Computed values

Ca$_{2}$ZnTiO$_{5}$ (calcium zinc titanium oxide) in Ima2, no. 46 was studied in r²SCAN, where its B$_{0}$ equals 133 GPa. Within r²SCAN, the (100) intermetallic NiPb surface in P4/nmm, no. 129 (NM calculation) is found to have a workfunction of 3.99 eV. Within r²SCAN, the (11$\bar{2}$2) surface of Hf$_{5}$Ge$_{3}$ (hafnium germanide) in P6$_{3}$/mcm, no. 193 is found to have a γ$_{surf}$ of 1.87 J/m2. Within r²SCAN, the (001) Y$_{4}$GeS$_{4}$ surface in C2/m, no. 12 is found to have a γ$_{surf}$ of 0.50 J/m2. the (11$\bar{2}$3) intermetallic Hf$_{4}$ReMnIr$_{2}$ surface in R$\bar{3}$m, no. 166 (NM calculation) was studied in r²SCAN, where its workfunction equals 3.96 eV. Within r2SCAN+rVV10, GeAs$_{2}$O$_{7}$ in P2$_{1}$, no. 4 is found to have a splitting between the lowest and next conduction bands at the conduction band minimum of 2.18 eV, a minimum energy spacing between the highest and second-highest valence bands near the band edge of 0.00 eV, a hole effective mass in the lightest direction of 3.15 m_e, a largest principal effective mass of holes of 11.02 m_e, an energy separation between the VBM and the opposite-spin valence band edge of 0.00 eV and an energy separation to the next band at the valence band maximum of 0.18 eV. Within r2SCAN+rVV10, tetragonal InTe is found to have a net spin moment of 0.00 Bohr magnetons per atom. As measured, HgGa2S4 (I-4) has a density of 4.95 g/cm³ (chalcopyrite type). Within r²SCAN, defect chalcopyrite HgGa$_{2}$S$_{4}$ is found to have a D$_{calc}$ of 4.85 g/cm3, an E$_{hull}$ (compound itself excluded from the hull) of -28 meV/atom and a cohesive energy E$_{c}$ of 3.24 eV per atom. the (001) intermetallic NbAg$_{2}$ surface in Cmme, no. 67 was studied in r²SCAN, where its workfunction equals 3.95 eV. TiSiS in P4/nmm, no. 129 was studied in r²SCAN, where its net spin moment equals 0.00 Bohr magnetons per atom. Na$_{5}$InO$_{4}$ (sodium indium oxide) in Pmmn, no. 59 was studied in r²SCAN, where its B$_{0}$ equals 56 GPa. Within r2SCAN, from the Fermi surface, B2 MnNi is found to have a mean intraband plasma frequency of 6.35 eV.